Computed values

[LAK on r2SCAN geometries] amorphous In-Ga-Zn oxide (In:Ga:Zn = 1:1:4), O atom (bonded to 1 In, 1 Ga and 1 Zn; 3.24 Å from the defect) at an O vacancy holding two H (charge +2; as one H on metal and a hydroxyl; the missing O was bonded to 2 Ga and 1 Zn; nearest metals Ga at 1.8 Å, Zn at 1.9 Å, Ga at 2.0 Å, Ga at 3.2 Å and Ga at 3.4 Å) (remark: such values missed their lab check; a learned potential made the glass): quadrupole coupling C_Q of ¹⁷O = 5.05 MHz
[LAK on r2SCAN geometries] amorphous InGaZnO4 (cooled at 3 K/ps), O atom (bonded to 1 In, 1 Ga and 1 Zn; 3.13 Å from the defect) at an O vacancy (charge +2; the missing O was bonded to 1 In and 2 Ga; nearest metals Ga at 2.2 Å, In at 2.5 Å, Ga at 2.7 Å, Ga at 3.2 Å and In at 3.7 Å) (remark: such values missed their lab check; a learned potential made the glass; includes a lasting rearrangement of the glass): quadrupole coupling C_Q of ¹⁷O = 5.81 MHz